Simulation summary

PET-OMat-S (machine-learned potential) run on Ta₃Mo₂ (R3̄m, no. 166), neutral missing tantalum atom (next to 6 Mo and 8 Ta), 35-site supercell, μ_Ta at the Ta-rich limit finished: E_f = 4.47 eV
r²SCAN run on BeCN₂ (I4̄m2, no. 119), (100) surface plane, 11.8 Å slab finished: IP = 6.32 eV
HSE06 run on Y4SiSbTe2 (P2/m), P substituting for Te (site 2 of 2), 25% P finished: density of electronic states g(E) within roughly 0.4 eV on either side of the Fermi level = 0.165 states/eV per atom
HSE06 run on LaSc₂Al₃, thin (110)-oriented layer, ca. 12 Å thick, in the ordered crystal's own setting finished: work function Φ = 3.46 eV
r2SCAN+D3(BJ)-ATM run on Hf₂Zr₄Nb₂CN₇ (C2/m, no. 12), near configuration finished: density of electronic states g(E) within roughly 0.4 eV on either side of the Fermi level = 0.346 states/eV per atom
LDA run on ScHfTe₄ (P2/m, no. 10), substitutional niobium on the hafnium site, site fraction 1/4 (remark: doubtful: it includes the strain energy of another functional's geometry) finished: substitutional energy = 1.12 eV
HSE06 run on MgSc3In2, (110) film, about 8 Å thick, with Tl for the outermost In finished: density of electronic states g(E) within roughly 0.2 eV on either side of the Fermi level = 0.841 states/eV per atom
HLE16 run on Cd3ZnS4 (Pm), neutral S interstitial, 32-atom cell finished: theoretical largest gap near EF = 2.017 eV, theoretical energy gap between occupied and unoccupied states = 2.017 eV
GGA-PBEsol run on Mn₄AlC₂As (P6̄m2, no. 187) finished: a-axis length = 2.908 Å, c = 11.71 Å, density = 6.697 g/cm^3, nearest-neighbor distance averaged over all atoms = 2.101 Å, minimum nearest-neighbour distance = 1.939 Å
r2SCAN+rVV10 run on Pb₃SnS₄ (R3̄m, no. 166), neutral tin-on-lead antisite (site 1 of 2), 32 atoms per supercell, pure elements as reference (remark: doubtful: it includes the strain energy of another functional's geometry) finished: E_f = 0.51 eV
SCAN+rVV10 run on Hf₁₀PtSb₅ (C2, no. 5), neutral antimony-on-hafnium antisite (15-fold site), 32 atoms per supercell finished: density of electronic states g(E) within roughly 0.4 eV on either side of the Fermi level = 0.610 states/eV per atom
SevenNet-0 (machine-learned potential) run on Fe₅GaAl₂ (I4/mmm, no. 139), neutral missing iron atom (next to 4 Al, 2 Fe and 2 Ga), 32 atoms per supercell, pure elements as reference finished: E_f = 0.53 eV